At the HSE06 level, orthorhombic CoGeTe (space group No. 61) shows a computed widest gap near the Fermi level of 0.823 eV and a computed gap between filled and empty levels of 0.823 eV. In experiments on CoGeTe (Pbca), the band gap is 0.6 eV (orthorhombic, approximate).